First-principles data

With the RPA on formation and cohesion (on r²SCAN's orbitals), we obtain for HfNaSe2 (space group R-3m, rhombohedral) an E_f (RPA) of -1.41 eV/atom and an atomisation energy per atom within the random phase approximation (RPA) of 4.43 eV/atom. With DFT-r2SCAN, we obtain for PbAs2O6 (space group P-31m, trigonal) a total magnetic moment per atom of 0.0 μB/atom. Calculations on the Pb2TeO5(10-1) surface (space group C2/c, monoclinic) with r²SCAN+rVV10 yield a γ_surf of 0.7 J m⁻². With DFT-r2SCAN, we obtain for B13C2 (space group R-3m) a ΔEf of -0.1 eV/atom.